compound	symmetry	theory	result
Fe<sub>3</sub>CoNi<sub>4</sub>	C2/m, #12	PBEsol	volumetric mass density 8.967 g/cc; average distance from each atom to its closest neighbor 2.447 Å; a-axis lattice constant 7.889 Å; length of lattice vector b 3.471 Å; cell parameter along the c axis 6.950 Å; angle between the a and c axes of the conventional cell 116.2 degrees
Sr<sub>3</sub>Ta<sub>2</sub>O<sub>8</sub>	R-3m, #166	r²SCAN	volumetric mass density 6.078 g/cc; average distance from each atom to its closest neighbor 1.993 Å; a-axis lattice constant 5.949 Å; cell parameter along the c axis 20.13 Å; mean Ta-site bond distance (CN = 4) 1.853 Å
IrPd<sub>2</sub>	Pnma, #62	PBEsol	volumetric mass density 15.63 g/cc; average distance from each atom to its closest neighbor 2.664 Å; a-axis lattice constant 5.467 Å; length of lattice vector b 3.852 Å; cell parameter along the c axis 8.174 Å; mean Ir-site bond distance (CN = 12) 2.721 Å
FeNi<sub>2</sub>Au	R-3m, #166	PBEsol	volumetric mass density 12.20 g/cc; average distance from each atom to its closest neighbor 2.489 Å; a-axis lattice constant 2.652 Å; cell parameter along the c axis 24.82 Å; mean Ni-site bond distance (CN = 12) 2.614 Å
NbW<sub>2</sub>Re<sub>4</sub>	I4mm, #107	r²SCAN	volumetric mass density 18.37 g/cc; average distance from each atom to its closest neighbor 2.698 Å; a-axis lattice constant 3.141 Å; cell parameter along the c axis 22.09 Å; mean Re-site bond distance (CN = 8) 2.720 Å
Na<sub>2</sub>H<sub>4</sub>InO<sub>4</sub>Cl	P4/nmm, #129	PBEsol	volumetric mass density 2.785 g/cc; average distance from each atom to its closest neighbor 1.410 Å; a-axis lattice constant 7.849 Å; cell parameter along the c axis 5.114 Å; mean In-site bond distance (CN = 4) 2.057 Å
NiAgRu<sub>3</sub>	Cm, #8	PBEsol	volumetric mass density 11.54 g/cc; average distance from each atom to its closest neighbor 2.548 Å; a-axis lattice constant 8.883 Å; length of lattice vector b 2.677 Å; cell parameter along the c axis 6.591 Å; angle between the a and c axes of the conventional cell 120.4 degrees
Hf<sub>3</sub>MoC<sub>4</sub>	I4/mmm, #139	r²SCAN	volumetric mass density 11.90 g/cc; average distance from each atom to its closest neighbor 2.278 Å; a-axis lattice constant 4.556 Å; cell parameter along the c axis 9.139 Å; mean Hf-site bond distance (CN = 6) 2.280 Å
Cs<sub>3</sub>FeO<sub>4</sub>	I4/mmm, #139	r²SCAN	volumetric mass density 4.709 g/cc; average distance from each atom to its closest neighbor 2.285 Å; a-axis lattice constant 6.756 Å; cell parameter along the c axis 8.013 Å; mean Fe-site bond distance (CN = 4) 1.787 Å
SiSTe	P2/m	r²SCAN+rVV10	volumetric mass density 4.494 g/cc; average distance from each atom to its closest neighbor 2.450 Å; a-axis lattice constant 6.096 Å; length of lattice vector b 3.522 Å; cell parameter along the c axis 6.539 Å; angle between the a and c axes of the conventional cell 98.81 degrees
K<sub>2</sub>HfClBr<sub>5</sub>	I4mm, #107	HSE06	volumetric mass density 3.792 g/cc; average distance from each atom to its closest neighbor 2.818 Å; a-axis lattice constant 7.595 Å; cell parameter along the c axis 10.50 Å; mean K-site bond distance (CN = 12) 3.771 Å
Co<sub>4</sub>RuAl<sub>3</sub>	P4mm, #99	PBEsol	volumetric mass density 7.247 g/cc; average distance from each atom to its closest neighbor 2.422 Å; a-axis lattice constant 2.953 Å; cell parameter along the c axis 10.98 Å; mean Ru-site bond distance (CN = 9) 2.543 Å